Compound  Method  Distance to the nearest Cu atom (at the easiest hop's saddle) [Å]  Height above the clean surface's outermost atom (at the easiest hop's saddle) [Å]  Bader charge (at the easiest hop's saddle) [e]  Magnitude of its Hirshfeld spin moment (at the easiest hop's saddle) [μB]
O_1 on Cu(110)  r2SCAN+rVV10  1.91  0.59  -1.05  0.00